Cd2HgZnSe4 (Cm) (+0.8% biaxial strain in the (001) plane) was studied in TASK, where its calculated minimum direct band gap equals 1.376 eV.
Within HSE06, Ta3MoAsP3 (Amm2) is found to have a mean density of states in a window of roughly ±0.2 eV centred on EF of 0.321 states/eV per atom.
Within r²SCAN, orthorhombic S4 Se1 Zn5 (#44) (remark: without LO-TO splitting) is found to have an ω_max(Γ) of 335 1/cm.
hexagonal As1 F1 Te1 (#186) was studied in SOGGA, where its cell volume per atom equals 21.1 Å^3/atom.
Within PBEsol, β-BaHfP₂O₈ (+1.5% biaxial strain in the (0001) plane, other dimensions held) is found to have a strain energy Es of 5.027 meV atom⁻¹ and an average in-plane stress (σxx + σyy)/2 (tensile > 0) of 3.507 GPa.
orthorhombic Cd2 Mg2 S3 Se1 (#25) was studied in PET-OMat-S (machine-learned potential), where its bulk elastic modulus equals 52 GPa.
Within AM05, Y2CuGa (P4/mmm) is found to have a calculated energy gap of 0.00 eV.
Within MACE-MPA-0 (machine-learned potential), SrZnOTe (P63mc) (+0.75% biaxial strain in the (10-10) plane) is found to have a strain energy Es of 0.622 meV atom⁻¹ and an average in-plane stress (σxx + σyy)/2 (tensile > 0) of 0.548 GPa.